First-principles data

* SrHfPtAs2 in I-4m2: vdW-DF-cx lowest optical phonon at the zone centre (negative if imaginary) 41.31 cm⁻¹
* HfN4Zr3 in Pmmm: SOGGA11 lowest optical phonon at the zone centre (negative if imaginary) 129.3 cm⁻¹
* D022 Ni3Ta in I4/mmm, -3.6% biaxial strain in the (001) plane: r²SCAN lowest optical phonon at the zone centre (negative if imaginary) 152.5 cm⁻¹
* Cu4Ni2Y in I4/mmm: HSE lowest optical phonon at the zone centre (negative if imaginary) 82.12 cm⁻¹
* MgHfPtZn in F-43m: BEEF-vdW lowest optical phonon at the zone centre (negative if imaginary) 93.42 cm⁻¹
* CdMgO2 in I-42d: DFT-LDA lowest optical phonon at the zone centre (negative if imaginary) 96.28 cm⁻¹
* MgSr2Zn in Fm-3m: HISS lowest optical phonon at the zone centre (negative if imaginary) 57.46 cm⁻¹
* CuGa2La in R-3m: r²SCAN lowest optical phonon at the zone centre (negative if imaginary) 93.69 cm⁻¹
* C3Mo2SiZr2 in Imm2: GGA-PBEsol lowest optical phonon at the zone centre (negative if imaginary) 39.36 cm⁻¹
* CuIr2Zr in P4/mmm: HSE lowest optical phonon at the zone centre (negative if imaginary) 111.0 cm⁻¹
* B4GaP4Sb in Imm2: GGA-PBEsol lowest optical phonon at the zone centre (negative if imaginary) 97.39 cm⁻¹
* AcZn2VN4 in I-42m, +2% uniaxial strain along [001]: r²SCAN lowest optical phonon at the zone centre (negative if imaginary) 130.8 cm⁻¹, mean electronic relative permittivity 8.047, long-wavelength refractive index (mean over directions) 2.837
* Ca2La4Hf2ON in I4/mmm: HSE lowest optical phonon at the zone centre (negative if imaginary) -27.20 cm⁻¹
* In4P4SZn in R3m: r²SCAN lowest optical phonon at the zone centre (negative if imaginary) 38.92 cm⁻¹
* AlCe3N in Pm-3m: r²SCAN (remark: doubtful) lowest optical phonon at the zone centre (negative if imaginary) 92.38 cm⁻¹
* MoTa2W2 in I4mm: PET-OMAD-S (machine-learned potential) lowest optical phonon at the zone centre (negative if imaginary) 91.54 cm⁻¹
* AgSi in Immm: GGA-PBEsol lowest optical phonon at the zone centre (negative if imaginary) 41.62 cm⁻¹
* InN2Sc in Pmm2: r²SCAN lowest optical phonon at the zone centre (negative if imaginary) 97.08 cm⁻¹, mean lattice thermal conductivity at 300 K 11.61 W/(m K), mean lattice thermal conductivity at 300 K with a single isotope of each element 11.62 W/(m K)
* As6GaIn6Sb in R3m: PET-OMAD-S (machine-learned potential) lowest optical phonon at the zone centre (negative if imaginary) 23.88 cm⁻¹
* GeLa2Si in Amm2: GGA-PBEsol lowest optical phonon at the zone centre (negative if imaginary) 105.7 cm⁻¹, electron-phonon coupling constant λ 0.412, electrons' mean free path at 300 K 3.750 nm
* MgHfIrGa in F-43m: DFT-LDA lowest optical phonon at the zone centre (negative if imaginary) 145.8 cm⁻¹
* FH3Tl4 in I4/mmm, on the lattice of K4H3F: r²SCAN lowest optical phonon at the zone centre (negative if imaginary) -823.0 cm⁻¹
* Cu3MgNi2 in P6/mmm: HSE lowest optical phonon at the zone centre (negative if imaginary) -39.58 cm⁻¹
* Hf2Sb3Sn in P-4m2, +2.25% biaxial strain in the (100) plane: GGA-PBEsol lowest optical phonon at the zone centre (negative if imaginary) 54.25 cm⁻¹